TiSi3O8 [P3], lattice parameters set to GeSi3O8 values | TPSS | calculated smallest direct gap 4.641 eV
Bi3SbTe6, sheet | HSE06+D3(BJ) | calculated smallest direct gap 1.561 eV
HfSiC2 [P3m1] | hybrid DFT (HSE06) | calculated smallest direct gap 2.030 eV
GaAs [F-43m], lattice parameters set to GaP values | hybrid DFT (HSE06) | calculated smallest direct gap 1.855 eV; vs measured: unstrained GaAs (zincblende, F-43m): band gap = 1.43 eV
LuSi2TaO8 [I-4m2] | DFT (PBE) | calculated smallest direct gap 3.742 eV
BaS2 [Cmmm] | PBE0 | calculated smallest direct gap 3.246 eV
BeCd2HgTe4 [Pm] | DFT (PBE) | calculated smallest direct gap 0.563 eV
Sc2Ge2Te5 [P-3m1] | hybrid DFT (HSE06) | calculated smallest direct gap 1.130 eV
Sn2GeS6, sheet, lattice parameters set to Sn2GeSe6 values | DFT-LDA | calculated smallest direct gap 1.273 eV
ordered SrZr0.5Hf0.5O3 [P4/mmm] | hybrid DFT (HSE06) | calculated smallest direct gap 5.080 eV
ordered W0.5Mo0.5O3 [P21/m] | HSE06@PBE | calculated smallest direct gap 3.531 eV
CuAu-ordered Ga0.5Al0.5N [P-4m2], ε_[001] = -1.5%, uniaxial | GW (G0W0 from PBE) | calculated smallest direct gap 4.157 eV